Computed values

crystal & space group & expt. & functional & incompressibility [GPa] \\
\hline
Na2ZrTeO6 & P21/c & - & r2SCAN+rVV10 & 133 \\
TaRu5Si4 & P4/mmm & - & r2SCAN & 276 \\
FeAl2Si2 & C2/m & - & r2SCAN & 120 \\
Cr3Si & Pm-3n & - & PBEsol & 267 \\
θ-Al2O3 & C2/m & Al2O3 (corundum, R-3c): bulk modulus = 253 GPa (isothermal, ruby, powder XRD) & r2SCAN+rVV10 & 207 \\
ThCu2Sn & P63/mmc & - & r2SCAN & 105 \\
LaRhIn & P-62m & - & PBEsol & 96 \\
Th2Cu2Sn & P4/mbm & - & r2SCAN+rVV10 & 95 \\
AgZn2AlTe4 & I-4 & - & r2SCAN & 49 \\
Si2C6H18S & C2/c & - & r2SCAN & 4 \\
Co3RuGa4 & Pmmm & - & r2SCAN & 179 \\
Li3Sc5S8 & R-3m & - & r2SCAN & 75 \\